{"formula": "bare W(110) surface", "case": "reaction MoCl5 → MoCl4* + Cl* at a full inhibitor layer of (dimethylamino)dimethyl(octyl)silane (bound by SiMe2(nOct)(NMe2) → SiC11H26N* + CH3*; 1.3 per nm²), less one molecule per cell,, lateral cell area: 1.48 nm²", "xc": "optB88-vdW//r2SCAN+rVV10", "remark": "not checked against measurements; other bonds change too; the inhibitors move aside, over an unknown barrier", "reaction energy (from the separated reactants to the adsorbed products) [eV]": -6.47}
{"formula": "bare β-Ga2O3(010)", "case": "etch step HF(g) → F (on 1 Ga) + H (on 1 O) (HF splitting its H-F bond, starting over Ga and O), 1.37 nm² cell", "xc": "r2SCAN+rVV10", "remark": "not checked against measurements; the surface is metastable, as it has a lower form", "reaction energy (from the separated reactants to the product) [eV]": -2.20, "energy of the same dissociation (from the separated reactants to its lowest product found, which may be bonded otherwise than in the equation) [eV]": -2.51}
{"formula": "loss of one O atom from adsorbed PF2O to the Pt(111) surface, leaving PF2* and O*", "xc": "rev-vdW-DF2", "remark": "not checked against measurements", "reaction energy (each species adsorbed separately) [eV]": 0.78}
{"formula": "4H-SiC", "sg": "P63mc", "case": "P on C's site next to interstitial C, 4H polytype, charge +1, on the C site with 4 Si at 1.89 Å", "xc": "r²SCAN", "Bader charge of C (one atom 4.2 Å from the defect's centre) [e]": -2.69}
{"formula": "substitutional fluorine impurity (F_O) in low-density (4.75 g cm⁻³) amorphous InGaZnO4", "case": "O site, d(O–Ga) = 1.86, 1.89 Å and d(O–In) = 2.23 Å in the pristine structure, E_F = E_CBM, chemical potentials from ½F2 and ½O2", "xc": "DD-PBE0", "remark": "a learned potential made the glass; not checked against measurements; one site in one model", "formation energy (charge +1) [eV]": -0.09, "formation energy (charge -1) [eV]": -0.44}
{"formula": "a-SiO2 (4.1 OH/nm²)", "case": "reaction O-H* + Hf(MeCp)2Me2 → O-Hf(MeCp)2Me* + CH4 (Hf(MeCp)2Me2 = dimethylbis(methylcyclopentadienyl)hafnium) at a full inhibitor layer of acetic acid (bound by AcOH + OH* → C2H3O2* + H2O; 3.4 per nm²), less one molecule per cell,, 1.45 nm² surface unit cell, gas-phase pressure of 10 Pa", "xc": "transition-state theory on rev-vdW-DF2//r2SCAN+rVV10", "remark": "not checked against measurements; an unconfirmed saddle; one patch of a glass that a learned potential made; the separated products may be too high; the slab has a lower form; with estimated vibrations", "log10 of the net rate per site in s⁻¹, ignoring competing reactions (150 °C)": -3.9, "log10 of the net rate per site in s⁻¹, ignoring competing reactions (250 °C)": -3.8, "log10 of the net rate per site in s⁻¹, ignoring competing reactions (350 °C)": -3.7}
{"formula": "Ruddlesden-Popper Sr4Ti3O10 in which La occupies 2 of the Sr sites and Al occupies 2 of the Ti sites in each 2-formula-unit cell", "case": "lowest arrangement found, stress-free, space group C2, the ideal Ruddlesden-Popper cell's axes a ≤ b", "xc": "r2SCAN+rVV10", "remark": "not checked against measurements", "lattice constant a [Å]": 3.849, "lattice constant b [Å]": 3.849, "lattice constant c [Å]": 27.947, "volume per formula unit [Å³]": 207.04, "mean bond angle at the anions that join octahedra [degrees]": 175.4}
{"formula": "an isolated pair of neutral Ca atoms", "case": "lowest electronic state found, relative to the separate atoms", "xc": "scalar-relativistic ωB97M-V", "remark": "not checked against measurements", "interaction energy (1.1 Å apart) [eV]": 66.30, "interaction energy (1.2 Å apart) [eV]": 46.95, "interaction energy (1.3 Å apart) [eV]": 33.75, "interaction energy (1.4 Å apart) [eV]": 24.49, "interaction energy (1.5 Å apart) [eV]": 17.95, "interaction energy (1.6 Å apart) [eV]": 13.31}
{"formula": "hydroxylated monoclinic ZrO2(-111), with 4.5 bridging OH per nm²", "case": "reaction O-H* + SiMe2(NMe2)2 → O-SiMe2(NMe2)* + HNMe2 (SiMe2(NMe2)2 = bis(dimethylamino)dimethylsilane), 1.33 nm² cell", "xc": "rev-vdW-DF2//r2SCAN+rVV10", "remark": "not checked against measurements", "reaction energy (from the separated reactants to the adsorbed products) [eV]": -1.73, "reaction energy (from the separated reactants to the separated products) [eV]": -1.38, "desorption energy of the gaseous product [eV]": 0.35}
{"formula": "monoclinic HfO2(010) between Mo(110) electrodes", "case": "Mo atom (bonded to 13 Mo at 2.54 to 3.25 Å; 2.2 Å into the electrode from the electrode's outer plane) in a stack", "xc": "r²SCAN", "remark": "one small model of the interface", "Bader charge of Mo (ground state) [e]": 0.02}
{"formula": "Hf(NEtMe)4 adsorbed on bare Ir(111)", "case": "coverage 0.63 × 10¹⁴ cm⁻², molecular state", "xc": "rev-vdW-DF2", "shortest bond from adsorbate Hf to surface Ir [Å]": 2.88}
{"formula": "adsorbate-free Si(100) with buckled Si-Si dimers in a p(2×2) arrangement", "case": "O atom (in C2F3O2; bonded to C, and to Si of the surface; one of 2 alike) of reacted CF3COOH (split into C2F3O2 (on Si) and H (on Si)), adsorbed at a surface density of 0.85 × 10¹⁴ per cm²", "xc": "r2SCAN+rVV10", "remark": "other products may be lower", "bond length O-C [Å]": 1.43, "bond length O-Si (to the surface) [Å]": 1.73, "height above the adsorbate-free surface's top heavy atom [Å]": 1.1}
{"formula": "MeCpH adsorbed on Rh(111)", "case": "MeCpH: 1-methylcyclopentadiene", "xc": "detailed balance with unit sticking on optB88-vdW//rev-vdW-DF2", "remark": "the same calculation in rev-vdW-DF2 missed its lab check on binding energies", "log10 of the desorption rate constant in s⁻¹ (200 °C)": -5.5, "log10 of the desorption rate constant in s⁻¹ (300 °C)": -1.3, "log10 of the desorption rate constant in s⁻¹ (400 °C)": 1.6}
{"formula": "glassy Al2SiO5", "case": "one Ar atom, at the migration bottleneck of one glass model, inside a ring with 5 Al, 2 Si and 7 O members, centred 1.48 Å from the nearest atom before gas insertion, tightest contact 2.46 Å from guest Ar to host O", "xc": "r2SCAN+rVV10", "remark": "a learned potential made the glass; bonds of the glass change", "length of the hop over the barrier [Å]": 5.5, "largest net move of an atom of the glass in the hop over the barrier [Å]": 0.5, "barrier of that single hop from its shallower side (at coarser settings) [eV]": 1.25, "barrier of that single hop from its deeper side (at coarser settings) [eV]": 2.02}
{"formula": "a-TiO2 (4.1 OH/nm²)", "case": "reaction C5H7O2* + H* → Hacac at a full inhibitor layer of acetylacetone (enol) (bound by Hacac + OH* → C5H7O2* + H2O; 2.0 per nm²), lateral cell area: 1.46 nm²", "xc": "transition-state theory on optB88-vdW//r2SCAN+rVV10", "remark": "r2SCAN+rVV10 missed its lab check on layers' densities and losses; one patch of a glass that a learned potential made", "Arrhenius activation energy of desorption of the gaseous product (250 °C) [eV]": 1.49, "log10 of the rate constant of desorption of the gaseous product in s⁻¹ (250 °C)": 3.7}
{"formula": "intermediate along the Rh(CH2CHCH2)(CO)2 + Si2H6 → Rh(SiH3)(CO)2 + SiH3CH2CHCH2 silylation pathway in the gas phase", "case": "singlet, of the bonds the reaction breaks or makes it has only Rh-C (old) and Rh-Si (new)", "xc": "PBE0-D3(BJ)//ωB97X-D3(BJ)", "remark": "not checked against measurements", "enthalpy at 298 K relative to the separated reactants [kJ/mol]": -60.3}
{"formula": "m-HfO2 (-111) slab in vacuum (P21/c, 6 cation layers)", "case": "bare, doped with 1 La for Hf and 1 F for O per 44 Å² cell, dopants in the outermost cation layer", "xc": "r2SCAN+rVV10", "remark": "not checked against measurements", "shortest distance from La to F [Å]": 3.56, "mean change in the bond vectors far from the dopants [Å]": 0.01}
{"formula": "amorphous oxide with a metal composition of In:Ga:Zn = 2:1:1", "case": "O atom (neighbours Ga at 1.87 Å (which has 4 O), Ga at 1.88 Å (4 O), In at 2.12 Å (4 O); 2.82 Å from the defect) at an O vacancy (charge +1; the missing O was bonded to 1 In, 1 Ga and 1 Zn; nearest metals Ga at 1.7 Å, In at 1.9 Å, Zn at 2.0 Å, Ga at 3.2 Å and Zn at 3.5 Å)", "xc": "HSE06 on r2SCAN geometries", "remark": "not checked against measurements; a learned potential made the glass; this form is never the stable one in HSE06", "isotropic ¹⁷O hyperfine coupling [MHz]": -51.5, "principal ¹⁷O hyperfine value (smallest in size) [MHz]": -42.3, "principal ¹⁷O hyperfine value (middle in size) [MHz]": -42.5, "principal ¹⁷O hyperfine value (largest in size) [MHz]": -69.6}
{"formula": "reaction Ru(Cp)* → Ru* + (Cp)* on Ru(0001)", "xc": "RPBE//rev-vdW-DF2", "remark": "DFT didn't follow the whole path", "activation barrier from the adsorbed reactant [eV]": 1.57}
{"formula": "aqueous-phase scission of the germanium–tin bond in Ge(OH)3-SnH3 (a molecular model for GeSn) by the OH⁻ ion", "case": "3 added explicit waters, c(etchant) = 1 mol/L, along the associative path", "xc": "ωB97M-V/C-PCM//B3LYP-D4", "remark": "this method missed its lab check; the change with temperature is unreliable", "log10 of the Eyring rate per bond in s⁻¹ (80 °C, 1 mol/L of etchant)": 2.8}
{"formula": "gas-phase ion-pair formation e⁻ + Ti(OtBu) → Ti⁺ + OtBu⁻ + e⁻", "xc": "B2GP-PLYP-D3(BJ)//ωB97X-D3(BJ)", "remark": "not checked against measurements; a ground state's spin is unsure; spin-contaminated", "thermochemical threshold energy at 0 K [eV]": 8.97}
{"formula": "ScCu2", "sg": "I4/mmm", "case": "(111) top surface, current in that plane and perpendicular to [1-10], single crystal with fully diffuse surfaces", "xc": "r2SCAN + a Boltzmann size-effect model", "remark": "not checked against measurements; its bulk resistivity comes from a calculation that missed its lab check", "thin-film resistivity at 295 K (5 nm thick) [μΩ cm]": 30.0, "thin-film resistivity at 295 K (10 nm thick) [μΩ cm]": 22.4, "thin-film resistivity at 295 K (20 nm thick) [μΩ cm]": 18.3}
{"formula": "InP(110) surface without adsorbates", "case": "reaction GaCH3(g) → GaCH3* (adsorption of a growth species), 1.47 nm² slab cell", "xc": "rev-vdW-DF2//r2SCAN+rVV10", "remark": "not checked against measurements", "adsorption energy (negative if bound) [eV]": -1.63}
{"formula": "gaseous Ga(dmae)", "case": "name: (2-dimethylaminoethoxo)gallium", "xc": "ωB97M-V//ωB97X-D3(BJ)", "Ga 4s share of the orbital emptied by vertical ionization [%]": 41, "Ga 4p share of the orbital emptied by vertical ionization [%]": 18, "O 2p share of the orbital emptied by vertical ionization [%]": 16, "N 2p share of the orbital emptied by vertical ionization [%]": 11, "C 2p share of the orbital emptied by vertical ionization [%]": 5, "root-mean-square radius of the orbital emptied by vertical ionization [Å]": 2.0}
{"formula": "a-HfO2 (6.7 OH/nm²)", "case": "reaction O-H* + Hf(MeCp)2Me(OMe) → O-Hf(MeCp)2Me* + MeOH (Hf(MeCp)2Me(OMe) = methoxo(methyl)bis(methylcyclopentadienyl)hafnium) at a full inhibitor layer of acetylacetone (enol) (bound by Hacac + OH* → C5H7O2* + H2O; 3.3 per nm²), lateral cell area: 1.19 nm²", "xc": "optB88-vdW//r2SCAN+rVV10", "remark": "not checked against measurements; a spectator ligand has slipped on or left its metal; a surface atom is drawn up, over an unknown barrier; one patch of a glass that a learned potential made", "reaction energy (from the separated reactants to the adsorbed products) [eV]": 1.48, "reaction energy (from the separated reactants to the separated products) [eV]": 2.56}
{"formula": "platinum dialuminide(210) surface", "sg": "Fm-3m", "case": "outer planes as cut: Pt/Al2/Pt/Al2 at depths of 0.0/0.7/1.3/2.0 Å", "xc": "optB88-vdW//rev-vdW-DF2", "remark": "not checked against measurements", "work function [eV]": 4.56}
{"formula": "the sublimation Ir2(C3H3N2)2(CO)4(s) → Ir2(C3H3N2)2(CO)4(g) (C3H3N2 has SMILES c1cn[n-]c1)", "case": "molecular crystal, space group Pnma, 4 formula units per primitive cell, hypothetical packing copied from the Rh analogue", "xc": "PBE0-D4//rev-vdW-DF2", "remark": "the same calculation in rev-vdW-DF2 missed its lab check on differences between like compounds", "static sublimation energy (no vibrations) [kJ/mol]": 118.2, "sublimation enthalpy at 298 K (estimated as the static energy minus 2RT) [kJ/mol]": 113.3, "D4 dispersion part of the static sublimation energy [kJ/mol]": 132.5}
{"formula": "gaseous HfCp(OMe)2", "case": "name: (cyclopentadienyl)dimethoxohafnium", "xc": "ωB97M-V//ωB97X-D3(BJ)", "remark": "not checked against measurements", "vertical ionization energy [eV]": 5.72, "adiabatic ionization energy [eV]": 5.59}
{"formula": "TiO2:Ge (rutile, 1 Ge_Ti in 8 f.u.)", "case": "(110) film clamped to the lattice of SnO2, space group P1, the ideal rutile cell's axes a ≤ b, single domain at 0 K and fixed strain", "xc": "LDA", "remark": "the same calculation in r2SCAN+rVV10 missed its lab check; for one orientation of the dopants; the cell is polar, so this may be a frozen ferroelectric's response; r2SCAN+rVV10 missed a lab check of how strain shifts anatase's soft mode; undoped rutile TiO2 comes out much too soft", "polarization induced by 1 MV/cm (normal to the film, in the softer sense) [μC/cm²]": 5.36, "energy density stored at 1 MV/cm (normal to the film, in the softer sense) [J/cm³]": 2.79}
{"formula": "molybdenum–indium neutral-atom pair in isolation", "case": "spin-polarized (unrestricted), lowest state found", "xc": "scalar-relativistic r2SCAN", "net number of unpaired spins (0.35 Å apart)": 3, "net number of unpaired spins (0.4 Å apart)": 3, "net number of unpaired spins (0.45 Å apart)": 3, "net number of unpaired spins (0.5 Å apart)": 5, "net number of unpaired spins (0.6 Å apart)": 1, "net number of unpaired spins (0.7 Å apart)": 1}
{"formula": "calcium fluoride", "sg": "Fm-3m", "case": "(311) cleavage, CaF2-type, non-planar cut with the two halves interlocked by 0.82 Å, each terminated by fluorine", "xc": "r2SCAN+rVV10 on r2SCAN geometries", "remark": "not checked against measurements; this cut was chosen for its relaxed work, and a flat one may break fewer bonds", "rigid work of separation (both faces together, unrelaxed) [J/m²]": 2.42, "peak traction (in rigid separation, estimated at r2SCAN's peak opening) [GPa]": 15.8}
{"formula": "neutral hydrolysis of the Si–H bond of SiGe in aqueous media (cluster model: Si(GeH3)F2–H)", "case": "3 additional explicit water molecules, pure water, associative mechanism", "xc": "r2SCAN-D4/SMD//B3LYP-D4", "remark": "this method missed its lab check", "Gibbs energy barrier at 25 °C (largest rise from the reactants or any minimum reached first) [kJ/mol]": 41.2, "log10 of the Eyring rate per bond in s⁻¹ (25 °C, in pure water)": 5.6}